Q: What does DFT-HSE06 give for the (001) surface of MnGaSi (space group I4/mmm, no. 139) (9.2 Å film) (remark: doubtful: it includes the strain energy of another functional's geometry)?
A: The specific surface energy is 0.95 J m⁻².

Task: estimate the PBEsol+D3(BJ) result for the (11-20) surface of Al4P2AsSb (space group P3m1, no. 156) (8.0 Å film) (remark: doubtful: it includes the strain energy of another functional's geometry).
Answer: specific surface energy 0.89 J m⁻²

Task: estimate the DFT-PBEsol result for BaPd2Ge (space group R-3m).
Answer: volume per atom 22.7 Å³/atom

Task: estimate the r²SCAN+rVV10 result for the (001) surface of CrBr2 (space group P42/mnm) (7.5 Å film).
Answer: electron affinity χ 5.16 eV